Calculations on a P-for-S substitution in alpha-GeS (sublattice concentration 1/16) with MACE-MPA-0 (machine-learned potential) (remark: doubtful: it includes the strain energy of another functional's geometry) yield a substitutional energy of 1.08 eV.
With DFT (PBEsol), we obtain for an As-for-Si substitution (site 3 of 4) in Pt3ZrSi4 (Pm) (sublattice concentration 1/16) (remark: doubtful: it includes the strain energy of another functional's geometry) a substitutional energy of 0.36 eV.
With optB88-vdW, we obtain for Nb substituting for Hf in HfZrTiSe6 (P3m1) (1 in 4) (remark: doubtful: it includes the strain energy of another functional's geometry) a substitutional energy of 2.09 eV.
Calculations on a N-for-S substitution (site 2 of 5) in ordered Hg0.4Zn0.6S (Cm) (sublattice concentration 1/15) with PET-OMAD-S+D3(BJ) (machine-learned potential) yield a substitutional energy of 2.90 eV.
With DFT (PBEsol), we obtain for an O-for-N substitution (site 1 of 5) in AlSc3YN5 (R3m) (sublattice concentration 1/15) (remark: doubtful: it includes the strain energy of another functional's geometry) a substitutional energy of -3.15 eV.
Calculations on a Te-for-Sb substitution in Ga2InAs2Sb (P3m1) (sublattice concentration 1/4) with DFT-LDA yield a substitutional energy of 0.18 eV.
Calculations on a Pt-for-Fe substitution in NiFe2 (I4/mmm) (biaxial ε∥ = -2% on (001), doping level 1/18) with DFT (PBE) yield a substitutional energy of -0.25 eV.
Calculations on a Cd-for-Ga substitution in ordered In1.5Ga0.5O3 (R3) (sublattice concentration 1/4) with DFT (PBE) yield a substitutional energy of 3.55 eV.
With DFT (PBE), we obtain for a Sb-for-Ge substitution in WGeSi (C2/m) (sublattice concentration 1/12) (remark: doubtful: it includes the strain energy of another functional's geometry) a substitutional energy of 1.67 eV.
Calculations on a N-for-C substitution (site 3 of 5) in ordered Sn0.2Si0.8C (Cm) (sublattice concentration 1/15) with MACE-MPA-0 (machine-learned potential) yield a substitutional energy of -1.53 eV.
With DFT (PBE), we obtain for a B-for-C substitution (next to 1 Si) in ZrSiC2 (R3m) (biaxially strained by +3.6% in the ordered crystal's own (0001) plane, 1 out of 14) (remark: doubtful: it includes the strain energy of another functional's geometry) a substitutional energy of 2.21 eV.
With DFT-LDA, we obtain for a Se-for-Sb substitution in SrLiSb (Pnma) (sublattice concentration 1/8) a substitutional energy of -0.48 eV.
With optB88-vdW, we obtain for an I-for-Te substitution (site 3 of 4) in WTe2 (Pmn2_1) (sublattice concentration 1/16) (remark: doubtful: it includes the strain energy of another functional's geometry) a substitutional energy of 0.14 eV.
Calculations on an Al-for-Ni substitution (site 2 of 3) in Ni3Co4VSi4 (Pm) (sublattice concentration 1/6) with DFT (PBE) (remark: doubtful: it includes the strain energy of another functional's geometry) yield a substitutional energy of 0.47 eV.
Calculations on a Sb-for-Se substitution (site 3 of 4) in ordered Hf0.5Ti0.5Se2 (Pc) (sublattice concentration 1/16) with DFT (PBE) (remark: doubtful: it includes the strain energy of another functional's geometry) yield a substitutional energy of 1.70 eV.
Calculations on V substituting for Ta in TaSi3C4 (P3m1) (1 in 4) with DFT (PBE) yield a substitutional energy of -0.26 eV.
With PW91, we obtain for a Te-for-Se substitution (site 3 of 4) in ordered Mg0.2Zn0.8S0.2Se0.8 (Cm) (sublattice concentration 1/12) (remark: doubtful: it includes the strain energy of another functional's geometry) a substitutional energy of 1.08 eV.
With DFT (PBEsol), we obtain for Au substituting for Ni in HfNi2Si2 (I4/mmm) (1 in 10) a substitutional energy of 1.56 eV.
With r²SCAN+D3(BJ), we obtain for Al substituting for Sn in SnSi3C4 (P-43m) (1 in 8) (remark: doubtful) a substitutional energy of -1.03 eV.
Calculations on a Cu-for-Ni substitution in NiPt2CoSi4 (Pm) (sublattice concentration 1/4) with DFT-LDA (remark: doubtful: it includes the strain energy of another functional's geometry) yield a substitutional energy of 1.37 eV.
With PET-OMat-S (machine-learned potential), we obtain for a Si-for-Al substitution in AlZn (R-3m) (sublattice concentration 1/16) a substitutional energy of 0.64 eV.
With r2SCAN meta-GGA, we obtain for an Y-for-Ba substitution in ThCr2Si2-type Pd2BaAs2 (sublattice concentration 1/5) a substitutional energy of -0.12 eV.
Calculations on an In-for-Si substitution (site 1 of 2) in ordered Sn0.25Si0.75O2 (C2/m) (sublattice concentration 1/9) with DFT (PBE) yield a substitutional energy of 5.54 eV.
Calculations on an Au-for-Cd substitution in chalcopyrite SnCdSb2 (biaxial ε∥ = +0.75% on (001), doping level 1/8) with DFT (PBEsol) yield a substitutional energy of 0.26 eV.